DFT results

According to Band-to-band tunnelling model with HSE06 gap and PBE momentum matrix elements, a 11-micron zincblende SiC film with a doping level of 7 x 10^15 cm^-3 (remark: an upper limit) has a base-10 logarithm of the tunnel current density at breakdown of -20 A/cm².
According to VASP (mBJ), 3C-C (thickness 10 µm, doping 5e15 cm⁻³) (remark: an upper limit) has a base-10 logarithm of the tunnel current density at breakdown of -20 A/cm².